Formula, Symmetry, Case, Method, Calculated VBM–CBM gap [eV]
PbSrHfSnO6, "Pmmm, #47", -, HSE06@PBE, 4.63
ScHO2, R-3m, -, PBE0, 6.53
LuGa2AlO6, R3, -, PBE0@PBE, 5.82
MnP2GeSe6, -, 2D sheet, PBEsol, 0.48